| formula | symmetry | case | method | remark | result |
|---|---|---|---|---|---|
| monoclinic LaAlTa2O8 | Cm | fluorine atom occupying an oxygen lattice site (F(O)) (site 4 of 8), 12.5% F | r2SCAN meta-GGA | doubtful | net spin moment of the cell 0.333 μB; largest spin moment on one atom 0.077 μB |
| CoPt2 | I41/amd | - | r2SCAN meta-GGA | - | density of states within about 0.4 eV of the Fermi level 0.791 states/eV per atom; spin polarisation near the Fermi level -40.10 %; largest spin moment on one atom 2.281 μB |
| trigonal Sn2GeSi5 | P3m1 | antimony atom occupying a germanium lattice site (Sb(Ge)) (site 2 of 2), 1 in 6 | r2SCAN meta-GGA | - | lattice constant a 4.075 Å; lattice constant c 26.82 Å; mean distance from the doped site to its 4 nearest neighbours 2.632 Å; change in volume per atom 1.069 % |
| Ni3Sn2Sb | Cmcm | (110) surface, 11.8 Å film | r2SCAN meta-GGA | - | surface energy 1.29 J/m² |
| tetragonal NbPt3Al2 | P4/mmm | (101) facet, 10.9 Å film | HSE06 hybrid DFT | - | density of states within about 0.2 eV of the Fermi level 0.345 states/eV per atom |
| La2Zn7Ga | P-4m2 | neutral Zn vacancy (site 4 of 5), 30-atom cell | r2SCAN meta-GGA | - | density of states within about 0.4 eV of the Fermi level 0.579 states/eV per atom |
| monoclinic In4HgTe3 | P2/c | - | PET-OMAD-S (machine-learned potential) | - | bulk modulus 41 GPa |
| triclinic Ca2AgTeO6 | P1 | fluorine atom occupying an oxygen lattice site (F(O)) (site 4 of 6), 1 in 18 | GGA-PBEsol | - | lattice constant a 5.565 Å; lattice constant b 5.666 Å; lattice constant c 5.777 Å; change in volume per atom 1.641 % |